Computed values

cleavage of the Si–Si bond in the Si cluster model Si(SiH$_3$)(OH)$_2$-SiH$_3$ by aqueous OH⁻, with 3 extra explicit water molecules and 1 M etchant, via an associative route | DLPNO-CCSD(T)/CBS//B3LYP-D4 plus ωB97M-V/SMD solvation (remark: this method missed its lab check) | Gibbs energy of the reactant complex relative to the separated reactants (25 °C) -11.1 kJ/mol | Gibbs energy of the first transition state relative to the separated reactants (Si-O forms, 25 °C) 40.2 kJ/mol | Gibbs energy of the first intermediate relative to the separated reactants (adduct, 25 °C) 12.1 kJ/mol | Gibbs energy of the second transition state relative to the separated reactants (Si-Si breaks, 25 °C) 14.1 kJ/mol | Gibbs energy of the second intermediate relative to the separated reactants (with the bond broken and a new group on the center, 25 °C) -20.7 kJ/mol | Gibbs energy of the third transition state relative to the separated reactants (H transfer, 25 °C) -9.1 kJ/mol
Pd$_5$Ga$_3$ [Pbam], relaxed using the r2SCAN functional, c the shortest axis and b the longest | r2SCAN | ballistic conductance per area (across the (111) plane) 0.450 ×10¹⁵ S/m²
the gas-phase dissociative ionization e⁻ + SiH2(NsBu2) → SiH(NsBu2) + H⁺ + 2 e⁻ | r²SCAN-D4//ωB97X-D3(BJ) (remark: not checked against measurements) | thermochemical threshold energy at 0 K 15.95 eV
wurtzite-type AlN with zinc substituted on 16.7% and silicon on 16.7% of the cation sites, (0001) film, -1% biaxial strain, one Al$_{32}$Zn$_8$Si$_8$N$_{48}$ SQS | LDA (remark: the same calculation in r2SCAN+rVV10 missed its lab check) | electromechanical coupling kt² 3.6 %
reactant complex of the gas-phase oxidative addition Ru(chd)(CO)2 + HCl → RuH(chd)Cl(CO)2, singlet; chd: 1,3-cyclohexadiene | PW6B95-D3(BJ)//ωB97X-D3(BJ) (remark: not checked against measurements) | enthalpy at 298 K relative to the separated reactants -33.6 kJ/mol
gaseous Ir(CO)2, name: dicarbonyliridium | binary-encounter-Bethe (BEB) theory on Hartree-Fock orbitals with an ωB97M-V threshold (remark: not checked against measurements; Hartree-Fock's electronic state may differ from DFT's) | electron-impact ionization rate coefficient (Maxwellian electrons, kT = 2 eV) 4.4e-16 m³/s | electron-impact ionization rate coefficient (Maxwellian electrons, kT = 3 eV) 2.9e-15 m³/s | electron-impact ionization rate coefficient (Maxwellian electrons, kT = 5 eV) 1.6e-14 m³/s | electron-impact ionization rate coefficient (Maxwellian electrons, kT = 10 eV) 7.8e-14 m³/s
ZrO$_2$:Zn (Pca2₁, 3.12% cation-site substitution, 1.56% of O sites vacant for charge balance), zero stress, single Zr$_{31}$ZnO$_{63}$ SQS, single domain, axis 1 ∥ long axis, axis 3 ∥ P (fluorite reference) | HSE06 (remark: not checked against measurements) | elastic constant C44 82 GPa | elastic constant C55 73 GPa | elastic constant C66 110 GPa
W(CH$_3$)$_3$(CH)* → W(CH$_3$)$_2$(CH)* + CH$_3$* on W(110) | optB88-vdW//rev-vdW-DF2 (remark: the same calculation in rev-vdW-DF2 missed its lab check) | activation barrier from the adsorbed reactant 0.19 eV
hydrogenated amorphous silicon carbon nitride (SiCN:H) with 39 at.% H (model composition Si$_{36}$N$_{22}$C$_{28}$H$_{54}$), reaction Si-H + H2S → Si-SH + H2 of one molecule with one Si-H bond, at one 1.49 Å bond picked as typical, with the attacked Si bonded to H at 1.49, N at 1.73, N at 1.78 and C at 1.95 Å, and the leaving H to 1 Si | r²SCAN+rVV10 (remark: the glass is a bond-switching model) | zero-point correction to the energy of the molecule beside the bond before it reacts (relative to the free gas and the empty glass) 0.04 eV | zero-point correction to the transition-state energy (relative to the free gas and the empty glass) 0.01 eV | zero-point correction to the reaction energy (from the free gas and the empty glass, with the by-product removed to the gas) -0.10 eV
TiSi2 [Fddd], P migration by the interstitial mechanism, at rest P takes a site of Si and pushes that atom out, with a the shortest axis and c the longest, in the fastest direction, along [100] | r²SCAN+rVV10 + harmonic transition-state theory on rescaled r²SCAN geometries and vibrations (remark: not checked against measurements; a lower, broken-up form of the interstitial isn't counted; one saddle of the network is mostly a move of host atoms, with an assumed prefactor; an unconverged hop may be higher; the path seems to pass a lower site, so the real barrier is higher; most of the impurity would be trapped at vacancies, so a measured diffusivity would be lower) | log10 of the diffusivity in m²/s (100 °C) -10.6 | log10 of the diffusivity in m²/s (400 °C) -9.5 | log10 of the diffusivity in m²/s (800 °C) -9.0 | activation energy of diffusion (Arrhenius slope at 400 °C) 0.16 eV | log10 of the diffusion prefactor D0 in m²/s (400 °C) -8.3
reaction cyclo[CH2CH2CH2CHCH]* → cyclo[CH2CH2CHCHCH]* + H* on Mo/Si-terminated tetragonal MoSi2(110) | rev-vdW-DF2 | C-H distance in the transition state (breaking bond) 1.70 Å | magnitude of the transition state's imaginary frequency (rigid slab) 780 cm-1 | net Bader charge on the adsorbate in the transition state -1.28 e | zero-point correction to the forward barrier -0.16 eV
Cl substituting for one Ir atom 2.2 Å beneath the stepped Ir(211) surface, Cl does not stay on-site when relaxed | r²SCAN+rVV10 on rescaled rev-vdW-DF2 geometries (remark: the same calculation in rev-vdW-DF2 missed its lab check on pure metals; metastable, as the impurity lies over 1 eV lower away from the site) | substitution energy (Cl taken from gaseous HCl minus ½ H2, Ir returned to solid Ir) 4.52 eV | segregation energy (from the like site 4.6 Å deep, negative if this site is favored) -0.64 eV
a-In-Zn-O (cation ratio In:Zn = 2:1), O atom (bonded to 1 In and 3 Zn; 2.84 Å from the defect) at an O vacancy holding two H (charge +2; as one H on metal and a hydroxyl; the missing O was bonded to 2 In and 2 Zn; nearest metals In at 2.0 Å, Zn at 2.1 Å, In at 2.7 Å, Zn at 3.3 Å and Zn at 3.4 Å) | LAK on r²SCAN geometries (remark: such values missed their lab check; a learned potential made the glass) | quadrupole coupling C_Q of ¹⁷O -2.24 MHz
SiCl$_3$I(ads) → SiCl$_2$I(ads) + Cl(ads) on Si-terminated CoSi$_2$(111) | rev-vdW-DF2 | Cl-Si distance in the transition state (breaking bond) 2.62 Å | magnitude of the transition state's imaginary frequency (rigid slab) 112 cm-1 | net Bader charge on the adsorbate in the transition state -0.60 e | zero-point correction to the forward barrier -0.05 eV
near-interface oxygen vacancy in a-Al$_2$O$_3$/a-In$_3$GaZn$_2$O$_8$, 5.2 Å into the a-Al$_2$O$_3$ from interface 1 | r2SCAN (remark: one site in one model; shallow levels aren't counted; a nearby site is lower; a lower state of another sort isn't counted; a lower structure may be missing) | stable charge across the gap of amorphous In3GaZn2O8 2 e
aqueous oxidation of the Si-Si bond of Si(OSiH3)3-SiH3 (a cluster model of silicon under its native oxide) by peracetic acid, 3 more waters included explicitly, 1 mol dm⁻³ etchant, oxidation proceeds stepwise | ωB97M-V/SMD//B3LYP-D4 (remark: this method missed its lab check) | electronic energy of the reactant complex relative to the separated reactants -42.4 kJ/mol | electronic energy of the first transition state relative to the separated reactants (Si-O forms and H transfer) 7.3 kJ/mol | electronic energy of the intermediate relative to the separated reactants (adduct) -1.4 kJ/mol | electronic energy of the second transition state relative to the separated reactants (Si-O forms, Si-Si breaks, O-O breaks and 2 H transfers) 16.6 kJ/mol | electronic energy of the product complex relative to the separated reactants -596.8 kJ/mol